{"formula": "HfO2", "sg": "Pca21", "case": "Si on Hf's site next to Y on Hf's site, in its lowest form at each charge", "xc": "DD-r²SCAN", "remark": "the pair may not be bound; not checked against measurements", "lowest principal value of the defect elastic dipole, q = -3, Fermi energy at the valence-band maximum (expansion positive) [eV]": 19.9, "middle of the three eigenvalues of the elastic dipole P, charge state q = -3, Fermi level pinned at the VBM, P > 0 for expansion [eV]": 21.9, "highest principal component of the elastic dipole tensor, P_max (charge state -3, Fermi level at the valence band maximum, positive for expansion of the host) [eV]": 32.1}